First-principles data

regular Si-O bond near the interface of SiO₂-covered Si₀.₇₅Ge₀.₂₅(001) strained to the Si lattice constant, 0.8 Å into the amorphous SiO2 from interface 1, total charge 0, reaction: Si-O + HF → Si-F + H-O | HSE06 (remark: one path at one site in one model; not checked against measurements) | forward activation energy: 1.69 eV | reverse energy barrier: 0.37 eV | reaction energy: 1.33 eV